Within r2SCAN+rVV10//rev-vdW-DF2, the reaction Zn(C2H5)(acac)* → Zn(acac)* + C2H5* on Ir(111) (acac: acetylacetonate) (remark: this method puts whole depositions too far uphill) is found to have a reaction energy (each species adsorbed separately) of -0.18 eV. isomerization of the cyclic adsorbate cyclo[CCCHCHCHCH]* to ring-opened CCHCHCHCHC* on Ru(10-15) was studied in rev-vdW-DF2 (remark: not checked against measurements), where its reaction energy (each species adsorbed separately) equals -0.65 eV. the reaction Ni(CO)3* → Ni(CO)2* + CO* on Ni/Si-terminated NiSi(010) (axes b < a < c) was studied in rev-vdW-DF2 (remark: this method puts whole depositions too far uphill), where its reaction energy (each species adsorbed separately) equals -0.35 eV. the surface reaction COOH_ads → COH_ads + O_ads on single-crystal Rh(211) was studied in r2SCAN+rVV10//rev-vdW-DF2 (remark: not checked against measurements; the slab's lower magnetic state isn't used), where its reaction energy (each species adsorbed separately) equals 0.03 eV. Within RPBE//rev-vdW-DF2, the decomposition of surface-bound SiH3SiH2 to surface-bound SiH3 and SiH2 on silicon-terminated tetragonal MoSi2(112) (remark: not checked against measurements) is found to have a reaction energy (each species adsorbed separately) of -0.38 eV. The reaction O-H* + TiCl4 → O-TiCl3* + HCl at a full inhibitor layer of bis(dimethylamino)dimethylsilane (bound by SiMe2(NMe2)2 + H* → SiC4H12N* + C2H7N; 2.1 per nm²), less one molecule per cell, on amorphous SiO2 with 4.1 OH per nm² (1.45 nm² cell) was studied in r2SCAN+rVV10 (remark: not checked against measurements; one patch of a glass that a learned potential made; the reference layer relaxed to a lower form; the slab has a lower form), where its reaction energy (from the separated reactants to the adsorbed products) equals -0.15 eV and its reaction energy (from the separated reactants to the separated products) equals 0.14 eV. Within RPBE//rev-vdW-DF2, the reaction of adsorbed N(CH3)2 with adsorbed NH3 to form adsorbed HN(CH3)2 and NH2 on Mo(110) (remark: not checked against measurements) is found to have a reaction energy (each species adsorbed separately) of -0.17 eV. The reaction MoCl5 → MoCl4* + Cl* at a full inhibitor layer of acetylacetone (enol) (bound by Hacac → C5H7O2* + ½ H2; 2.7 per nm²), less one molecule per cell, on bare W(110) surface (slab cell with a surface area of 1.48 nm²) was studied in rev-vdW-DF2//r2SCAN+rVV10 (remark: not checked against measurements; its electronic state is in doubt; other bonds change too), where its reaction energy (from the separated reactants to the adsorbed products) equals -6.05 eV. Within r2SCAN+rVV10//rev-vdW-DF2, the reaction Al(CH3CH(CH2)CH3)2(N(CH3)2)* → Al(CH3CH(CH2)CH3)(N(CH3)2)* + CH3CH(CH2)CH3* on Al-terminated Al3Ta(110) (remark: this method puts whole depositions too far uphill) is found to have a reaction energy (each species adsorbed separately) of 0.01 eV. The reaction [C4H9S]* + HfCp2Me2 → Me* + [C4H9S]Hf(C5H5)2Me (HfCp2Me2 = bis(cyclopentadienyl)dimethylhafnium) at a full inhibitor layer of butanethiol (bound by BuSH + OH* → C4H9S* + H2O; 3.3 per nm²), less one molecule per cell, on amorphous HfO2 with 6.7 OH per 100 Å² of surface (slab cell with a surface area of 1.19 nm²) was studied in rev-vdW-DF2//r2SCAN+rVV10 (remark: not checked against measurements; one patch of a glass that a learned potential made), where its reaction energy (from the separated reactants to the adsorbed products) equals 0.45 eV and its reaction energy (from the separated reactants to the separated products) equals 1.36 eV. the reaction Al(CH3CH(CH2)CH3)2(Cp)* → Al(CH3CH(CH2)CH3)2* + (Cp)* on Al-terminated Al3Ti(110) was studied in rev-vdW-DF2 (remark: this method puts whole depositions too far uphill), where its reaction energy (each species adsorbed separately) equals -0.78 eV. Within ωB97M-V//r2SCAN+rVV10, the reaction OH* + CF3COOH → O2CCF3* + H2O (surface group's replacement) on hydroxylated (0001) surface of wurtzite-type ZnO, bearing 5.6 bridging OH groups per square nanometre (lateral cell area of 1.08 nm²) (remark: not checked against measurements; the polar slab has an unscreened field) is found to have a reaction energy (from the separated reactants to the separated products, at the best site found) of -1.40 eV. The reaction RuCp2 → C10H9Ru* + H* (by C-H scission, with the H going to the surface's N; RuCp2 = bis(cyclopentadienyl)ruthenium) at a full inhibitor layer of acetic acid (bound by AcOH → C2H3O2* + ½ H2; 5.6 per nm²) on clean TiN(100) surface (slab cell with a surface area of 1.78 nm²) was studied in rev-vdW-DF2//r2SCAN+rVV10 (remark: not checked against measurements; a product has no bond to the surface, and might desorb), where its reaction energy (from the separated reactants to the adsorbed products) equals 2.50 eV. Within r2SCAN+rVV10//rev-vdW-DF2, the reaction Pt(MeCp)* → Pt* + (MeCp)* on Si-terminated PtSi(011) (axes b < a < c) (remark: this method puts whole depositions too far uphill) is found to have a reaction energy (each species adsorbed separately) of 0.36 eV. Within r2SCAN+rVV10//rev-vdW-DF2, H loss from TaH2* to give TaH* and H* on the N-terminated (10-11) facet of epsilon-TaN (remark: this method puts whole depositions too far uphill) is found to have a reaction energy (each species adsorbed separately) of 0.08 eV. Within HSE06-D3(BJ)//r2SCAN+rVV10 with a CCSD(T) cluster correction, the etch step (*Ge)2SiH2 + H(g) → (*Ge)SiH3 + *Ge• (H• breaking the Si-Ge back bond, from the Si side; once the site has reacted with 1 H2) on Si0.5Ge0.5(100)-(2×1), with one H on each dimer atom (at a site where one Si atom starts bonded to H at 1.49, H at 1.49, Ge at 2.38, Ge at 2.38 Å, 1.22 nm² cell) (remark: not checked against measurements; one random arrangement of the alloy) is found to have a reaction energy (from the separated reactants to the product) of -1.19 eV. The reaction H(g) + CH3* → CH4(g) (abstraction by a radical) at a surface C atom at a step's edge on otherwise hydrogen-terminated 4H-SiC(0001) surface with steps one bilayer high (H on an adjacent C, 2.62 nm² surface cell) was studied in r2SCAN+rVV10 (remark: not checked against measurements), where its reaction energy (from the separated reactants to the separated products) equals -1.48 eV. The reaction GeH2(g) → GeH2* (addition to dangling bonds; the Ge atom bridges the two sites) at the two atoms of the upper terrace's last dimer (bare Si and bare Si) on clean stepped Si(001)-2×1 with rebonded SB steps (lateral cell area of 4.73 nm²) was studied in RPBE//r2SCAN+rVV10 (remark: not checked against measurements; the steps were kept buckled, though a level form with spins is lower in some methods), where its reaction energy (from the separated reactants to the product, at the best site found) equals -2.37 eV. Within HSE06-D3(BJ)//r2SCAN+rVV10, the reaction MoCl5 → MoCl4* + Cl* at a full inhibitor layer of 1-octanethiol (bound by OctSH + OH* → C8H17S* + H2O; 4.5 per nm²), less one molecule per cell, on amorphous Al2O3 with 7.2 OH per 100 Å² of surface (slab cell with a surface area of 1.11 nm²) (remark: not checked against measurements; a product has no bond to the surface, and might desorb; a surface atom is drawn up, over an unknown barrier; its electronic state is in doubt; one patch of a glass that a learned potential made; the slab has a lower form) is found to have a reaction energy (from the separated reactants to the adsorbed products) of -0.76 eV. Within r2SCAN+rVV10//rev-vdW-DF2, *SiI2N(CH3)2 → *SiIN(CH3)2 + *I on Mo3Si(110) (Si-terminated) (remark: not checked against measurements) is found to have a reaction energy (each species adsorbed separately) of -0.16 eV.